Compound  Symmetry  System  Functional  Result  experimental value
W2MoO9  Cmmm, No. 65  +2% (010) biaxial strain  DFT (PBE)  unit-cell parameter a 7.609 Å; lattice parameter b 12.81 Å; unit-cell edge length c 3.906 Å; density 5.301 g/cc; avg. NN distance r_NN 1.930 Å; min. W–1NN distance 1.917 Å  -
ScBiAl2O6  I-42m  at 5 GPa  DFT-LDA  mean atomic volume 9.6 Å³/atom  -
CoPd  P3m1  -  DFT (PBEsol)  electronic density of states near the Fermi level (within about 0.2 eV) 1.061 states/eV per atom; spin polarization near the Fermi level -69.87 %; highest spin moment of any atom 1.993 Bohr magnetons  CoPd (phase not stated): ordered moment 1.97 μB (for Co, neutron diffraction)
RuNiAl2  P4/mmm, No. 123  -2% (110) biaxial strain  DFT (PBEsol)  mean atomic volume 12.2 Å³/atom  -